Task: estimate the r2SCAN result for the (20-1) surface of TaP2 (tantalum phosphide) (space group C2/m, #12).
Answer: WF 5.32 eV

Q: What does PBE give for CsCl-type FeSi(110) surface (ISPIN = 1)?
A: The WF is 4.92 eV.